DFT results

Task: estimate the r2SCAN result for Li on Dy's site in Dy2O3 in Ia-3 (on the 8a site with 6 O neighbours at a mean 2.28 Å).
Answer: N_unpaired (excluding 4f, q = +2) 0.0, N_unpaired (excluding 4f, q = +1) 1, N_unpaired (excluding 4f, q = 0) 0.0, N_unpaired (excluding 4f, q = -1) 1 and N_unpaired (excluding 4f, q = -2) 0.0